First-principles data

bare Rh(111), surface Rh atom (bonded to 9 Rh, and to Br of the adsorbate; 0.1 Å above the adsorbate-free surface's top heavy atom) beside intact adsorbed HBr, coverage 1.01 per nm² by PBEsol ΔSCF on r2SCAN+rVV10 geometries (remark: at best metastable, as a reacted form is lower) => BE(Rh 3d5/2) relative to the Fermi edge with single-line experimental calibration 306.93 eV, ΔE$_{B}$(Rh 3d5/2) relative to the substrate line -0.29 eV